HSE06 hybrid DFT gives a P atom occupying a Se lattice site (PSe) in trigonal ordered Cd0.125Zn0.875S0.875Se0.125 (No. 156) (1 out of 4) a calculated gap between filled and empty levels of 0.000 eV.